When ZrS₃ (space group P2₁/m) is calculated with GFN1-xTB (tight binding) (remark: doubtful: it relaxed to a cell whose proportions differ from the given one's by over 8%), the shear modulus (Hill average) is 23.21 GPa, the Young's modulus (Hill average) is 60.87 GPa and the Poisson's ratio (Hill average) is 0.311.

When Ni₃AgCu₂Sn₂ (space group Cmmm) is calculated with MACE-MPA-0 (machine-learned potential), the shear modulus (Hill average) is 39.31 GPa, the Young's modulus (Hill average) is 106.8 GPa and the Poisson's ratio (Hill average) is 0.358.